Pb2AsI (R-3m) / GGA-PBEsol / volume per atom: 31.9 A^3/atom